Crystal  Space group  System  Theory  Remark  Result
AsFe2LaN  Cmcm, No. 63  (100) facet, 7.7 Å film  BLYP  doubtful: it includes the strain energy of another functional's geometry  surface energy 1.2 J/m2
rhombohedral In2S4Zn  -  2D sheet, 2 layers  PBE+D3(BJ)  -  cleavage energy 0.7 J/m2
Ti2Si3C5  R3m  P substituting for Si (site 2 of 3), 16.7% P  PBE  doubtful  net spin moment of the cell 0.386 μB; largest spin moment on one atom 0.208 μB
coccinite (HgI2)  -  2D sheet, 1 layer  r2SCAN+D3(BJ)  -  cleavage energy 0.2 J/m2